Calculated properties

LAK on r2SCAN geometries run on low-density a-InGaZnO4 model with ρ = 5.24 g·cm⁻³, O atom (bonded to 1 In, 1 Ga and 1 Zn; 3.00 Å from the defect) at an O vacancy (charge +2; the missing O was bonded to 1 In, 1 Ga and 1 Zn; nearest metals Zn at 2.2 Å, Ga at 3.0 Å, Zn at 3.4 Å, In at 3.4 Å and Zn at 3.4 Å) (remark: such values missed their lab check; a learned potential made the glass; the structure isn't a minimum in HSE06; includes a lasting rearrangement of the glass) finished: NQCC C_Q for ¹⁷O = 5.79 MHz